Calculated properties

| formula | symmetry | system | functional | remark | result |
|---|---|---|---|---|---|
| In₂AuTi | P4/mmm, No. 123 | - | DFT (PBEsol) | - | density of states N(E) averaged over approximately EF ± 0.4 eV 0.538 states/eV per atom |
| PtTeCl₂ | - | free-standing 2D crystal | r2SCAN meta-GGA | - | a 4.081 angstrom; b-axis length 6.783 angstrom; thickness d from the bottommost to the topmost atom 6.453 angstrom |
| MgPSe₃ | R3̄, No. 148 | free-standing 2D crystal, 3 layers | HSE06+D3 | - | cleaving energy 0.21 J/m^2 |
| NbHf₄S₁₀ | C2/m, No. 12 | - | r2SCAN+D3(BJ) | - | density of states N(E) averaged over approximately EF ± 0.4 eV 0.266 states/eV per atom |
| Ni₅Fe₂ | C2/c, No. 15 | (110) facet, 8.0 Å film | HSE06 hybrid DFT | - | density of states N(E) averaged over approximately EF ± 0.2 eV 0.244 states/eV per atom; electron spin polarization in an energy window around EF 0.75 %; largest single-site spin moment (m_max) 3.406 Bohr magnetons |
| Sn₆GaBa₂ | Fm3̄m, No. 225 | Si at the Ga position (SiGa), 1 in 4 | r2SCAN meta-GGA | - | density of states N(E) averaged over approximately EF ± 0.4 eV 0.486 states/eV per atom |
| Zn₂Rh₂Sr | I4/mmm, No. 139 | neutral Zn-on-Rh antisite defect (ZnRh) (6-fold site), 30-atom cell | HSE06 hybrid DFT | doubtful: the average over energy may be far from the value at the Fermi level itself, and can even change the other way | density of states N(E) averaged over approximately EF ± 0.4 eV 0.346 states/eV per atom |
| NiRu₄Y₅ | P4/mmm, No. 123 | - | r2SCAN meta-GGA | - | mean atomic volume 19.4 Å³ per atom |
| NiRh₈ | I4/mmm, No. 139 | - | r2SCAN+SOC | - | density of states N(E) averaged over approximately EF ± 0.2 eV 1.507 states/eV per atom |
| Ni₇W | P6̄m2, No. 187 | neutral Ni vacancy (VNi) (site 1 of 3), 24-atom cell, W-rich | PET-OMAD-S (machine-learned potential) | - | formation energy 1.33 eV |
| Pt7Cu5 | Pmm2 | - | DFT (PBEsol) | - | density of states N(E) averaged over approximately EF ± 0.4 eV 0.765 states/eV per atom |
| TiNbSi4 | C2/m | - | MACE-MPA-0 (machine-learned potential) | - | E_f -0.51 eV atom⁻¹ |